Simulation summary

| compound | system | method | remark | harm. freq. [1/cm] |
|---|---|---|---|---|
| H/Si(001)-(2×1) (fully covered apart from the reacting sites) | band of the skeletal bend at B bonded to two Cl and Si (mixed with the skeletal bend at Si bonded to B and three Si; motion of the slab's own bonds; one mode per cell) at the reacting site after the step BCl3(g) → BCl2* + Cl* (at the two atoms of one dimer (bare Si and bare Si)), 2.4 nm² per periodic cell | DFT-PBEsol | the product may have lower forms | 412 |